DFT (r2SCAN) predicts that the tetragonal (P42/nmc) phase of Hf0.75Zr0.25O2 doped with Ca on 3.12% of cation sites, with 1.56% of the O sites vacant for charge compensation (fully relaxed, single Hf23Zr8CaO63 SQS) (remark: not checked against measurements) has a short lattice constant of the pseudocubic cell of 5.079 Å, an intermediate edge length of the pseudocubic cell of 5.080 Å and a long-axis lattice parameter of the pseudocubic cell of 5.195 Å. DFT (r2SCAN) gives an O atom (bonded to 1 In and 3 Zn; 2.74 Å from the defect) at an O vacancy (charge +2; the missing O was bonded to 2 In and 2 Zn; nearest metals In at 2.2 Å, Zn at 2.2 Å, In at 2.3 Å, Zn at 2.8 Å and Zn at 3.4 Å) in a-InZnO (In:Zn = 1:2) (remark: not checked against measurements; a learned potential made the glass; without the cell's charged background, about 0.2 eV higher per unit of positive charge; with the core hole its sign may differ) an initial-state O 1s binding energy relative to the average for oxygen in the defect-free film of 0.22 eV and an initial-state O 1s core-level shift (CLS) from the same atom's binding energy in the pristine structure of 0.27 eV. RPBE on r²SCAN geometries predicts that Mg on W's site in amorphous W36Si14N50 (mean over sites) (remark: not checked against measurements; a learned potential made the glass; the glass settled further at some sites; sites were chosen for an easy hop of the host's atom) has an activation barrier for a jump into an adjacent vacant W site of 0.78 eV. DFT (r2SCAN) predicts that interstitial carbon near the 4H-SiC(1-100)/SiO2 interface (interface 2, site 6.2 Å inside 4H-SiC, bonding (1C, 2Si) at +2 and 4Si at -2) (remark: one site in one model; the same calculation in HSE06 missed its lab check) has an E_t − E_v (+2/+1), 4H-SiC of 0.45 eV and an E_t − E_v (+1/0), 4H-SiC of 1.12 eV.